DFT results

nitrogen dangling bond with three Ga neighbours plus an added F atom, near the interface of an Al$_2$O$_3$ on GaN(0001) stack, 1.3 Å deep in GaN, interface 2, N-face (000-1) GaN/Al$_2$O$_3$ by TASK (remark: one site in one model; a lower structure may be missing; the passivant doesn't stay bonded at the defect; the defect moves or rebonds away from this site; the same calculation in HSE06 missed its lab check) => E$_t$ − E$_v$ (0/-1), GaN 0.45 eV